When an N atom (in C8H24N4Ta; bonded to 2 C and Ta; N-C 1.44 to 1.45 Å, N-Ta 2.03 Å) of reacted Ta(NMe2)5 (split into C8H24N4Ta (on Si and Ti) and C2H6N (on Ti)) on bare C54-TiSi2(001) (coverage 0.64 per nm²) is calculated with RPBE ΔSCF on r²SCAN+rVV10 geometries (remark: not checked against measurements; the thin slab distorts; the surface is metastable, as it has a lower form; other products may be lower), the core-level N 1s binding-energy shift (relative to N bonded to 2 C and Ta in gaseous Ta(NMe2)5, the mean over its unlike such atoms, after adding the adsorbate-free surface's work function) is -1.07 eV.
We ran r²SCAN+rVV10//rev-vdW-DF2 on the reaction Mo(CH2CHCH2)Cp(CO)2* → MoCp(CO)2* + CH2CHCH2* on Mo(110) precovered with 4.6 H per nm² (1.75 nm² cell) (remark: the same calculation in rev-vdW-DF2 missed its lab check on clean surfaces' barriers; only an estimate, as no saddle converged) and found that its energy of the transition state relative to the gas-phase reactant is -5.58 eV.
We ran RPBE//rev-vdW-DF2 on the HCN adsorbate on an ε-TaN(10-11) slab with N termination (remark: the same calculation in rev-vdW-DF2 missed its lab check on binding energies) and found that its harmonic free energy of adsorption at 10 Pa (200 °C) is -1.17 eV, its harmonic free energy of adsorption at 10 Pa (300 °C) is -0.91 eV and its harmonic free energy of adsorption at 10 Pa (400 °C) is -0.65 eV.
When the loss of one H atom from adsorbed AlHCl2 to the Al/Sc-terminated Al3Sc(111) surface, leaving AlCl2* and H* is calculated with harmonic transition-state theory on optB88-vdW//rev-vdW-DF2 (remark: the same calculation in rev-vdW-DF2 missed its lab check on barriers), the log10 of the forward rate constant in s⁻¹ (200 °C) is 12.3, the log10 of the forward rate constant in s⁻¹ (300 °C) is 12.4, the log10 of the forward rate constant in s⁻¹ (400 °C) is 12.4, the log10 of the backward rate constant in s⁻¹ (300 °C, per site at unit coverages) is 9.3 and the log10 of the reaction probability per collision from the gas (300 °C) is 0.0.